Q: What does r2SCAN+rVV10 give for initially clean Ru(101̄0) after adsorption of 26.2 H atoms per nm² (0.92 nm² cell) (remark: r2SCAN+rVV10's magnetism here may be an artefact)?
A: The total number of ruptured back bonds in the cell is 0.

Task: estimate the r2SCAN+rVV10 result for initially clean Rh(100) after adsorption of 10.5 N atoms per nm² (1.15 nm² cell) (remark: a rebuilt layer, which a real surface needn't reach; its electronic state is in doubt; r2SCAN+rVV10's magnetism here may be an artefact).
Answer: total number of ruptured back bonds in the cell 8

Q: What does r2SCAN+rVV10 give for hydroxylated monoclinic ZrO₂(001), with 7.5 bridging OH per nm², after replacing 5.6 OH per nm² by Cl (1.07 nm² cell)?
A: The total number of ruptured back bonds in the cell is 0.

Task: estimate the r2SCAN+rVV10 result for O-covered InP(110) at a coverage of 12.2 O atoms/nm², starting from the clean surface (1.47 nm² cell) (remark: a rebuilt layer, which a real surface needn't reach).
Answer: total number of ruptured back bonds in the cell 17

Q: What does r2SCAN+rVV10 give for initially bare monoclinic WO3(001), after replacing 5.5 O per nm² by 2 Br each (1.08 nm² cell) (remark: a rebuilt layer, which a real surface needn't reach)?
A: The total number of ruptured back bonds in the cell is 8.